otherwise clean Si(001)-2×1, reaction SiH2CH3* → SiH(CH3)* + H* (decomposition of an adsorbed fragment; the group's H moves to a surface Si atom that is bonded to its site, and its Si atom bonds to a surface Si atom that is bonded to its site) at neighbouring atoms of two dimers in one row (Si-SiH2CH3 and Si-H), 2.36 nm² cell | RPBE//r2SCAN+rVV10 (remark: r2SCAN+rVV10 missed its lab check on barriers; a bare dimer is flat rather than buckled in some state) | E$_{a}$: 0.50 eV | reverse activation barrier E$_{a}$(rev): 0.47 eV